| Formula | System | Method | Remark | Hf 4f7/2 core-level binding energy (CLBE, from the surface's pre-adsorption vacuum level, aligned to one measured peak) [eV] |
|---|---|---|---|---|
| OH-terminated m-HfO₂(1̄11) (terminal OH: 2.3 nm⁻², bridging OH: 2.3 nm⁻²) | surface Hf atom (bonded to 6 O, and to N of the adsorbate; 1.8 Å below the adsorbate-free surface's top heavy atom) beside the adsorbed product of the step O-Sn(NMe2)3* + H2O → O-Sn(NMe2)2(OH)* + HNMe2 (earlier: Sn(NMe2)4 binds at O-H and loses NMe2 as HNMe2), coverage = 0.76/nm2 | HSE06 ΔSCF on r2SCAN+rVV10 geometries | its lab check passed, but had no case like this; its calibration, in a metal, may not carry over; the product may have lower forms; less sure for a transition metal in a compound | 21.43 |